Simulation summary

intermetallic La3FeIn [Pm-3m, No. 221]
functional: PET-OMat-S (machine-learned potential)
lowest ω_opt(Γ) (< 0 if imaginary): -125.4 cm-1

intermetallic Mo4W5 [C2/m, No. 12], -3% biaxial strain in the (001) plane
functional: PET-MAD-S 1.6 (machine-learned potential)
cell volume per atom: 15.3 A^3/atom

Ti6Al2O (titanium aluminum oxide) [Fm-3m, No. 225]
functional: PBEsol+DMFT
max. long-lived d moment (PM state): 0.120 Bohr magnetons
highest instantaneous on-site magnetic moment of the d electrons: 1.645 Bohr magnetons

Li3GaN2 [Ia-3], -3% biaxial strain in the (110) plane
functional: HSE06 hybrid DFT
me*: 0.37 mₑ

RuRhCo4 [C2/m]
functional: DFT (PBEsol)
lowest ω_opt(Γ) (< 0 if imaginary): -94.60 cm-1

ordered TiSe1.2Te0.8 [P-3m1, No. 164]
functional: r2SCAN+rVV10
C33: 37.41 GPa
C44: 12.43 GPa
ν (Hill average): 0.234

Li2SnBr6 (lithium tin bromide) [P-31m, No. 162]
functional: HSE06+D3(BJ)
remark: doubtful: it includes the strain energy of another functional's geometry
formation energy: -1.38 eV atom⁻¹

C13H12N2O2 [P-1, No. 2], at 3 GPa
functional: HSE06+D3(BJ)
calculated band-gap energy: 3.43 eV